First-principles data

crystal; space group; system; functional; result
Nb12O29; C2/m, no. 12; biaxially strained by -1.6% in the (100) plane; DFT-r2SCAN; "longest O bond length in the first coordination shell 2.348 angstrom; strain perpendicular to the (100) plane 1.605 %"
TaY3O7; Cmcm, no. 63; -; DFT-HSE06; longest O bond length in the first coordination shell 2.358 angstrom
BiMn2Na3O6; C2, no. 5; biaxially strained by +1.5% in the (001) plane; DFT-r2SCAN; "longest O bond length in the first coordination shell 2.014 angstrom; strain perpendicular to the (001) plane -0.844 %"
Bi3SbO2S4; Cm, no. 8; P = 4.5 GPa; DFT-r2SCAN; "longest O bond length in the first coordination shell 2.212 angstrom; volumetric strain -12.46 %"
monoclinic BiBaO3; C2/m, no. 12; uniaxial [001] strain of +3%; DFT-HSE06; "longest O bond length in the first coordination shell 2.331 angstrom; avg. transverse strain ε_T -0.908 %"
CuV2O6; P-1; -2% uniaxial strain along [001]; DFT-HSE06; longest O bond length in the first coordination shell 1.958 angstrom
brannerite-type ZnV2O6; C2/m; -2% uniaxial strain along [001]; DFT-r2SCAN; "longest O bond length in the first coordination shell 1.849 angstrom; avg. transverse strain ε_T 0.329 %"
CuFeSr2O4; C2/m, no. 12; P = 3 GPa; DFT-HSE06; "longest O bond length in the first coordination shell 1.864 angstrom; volumetric strain -4.593 %"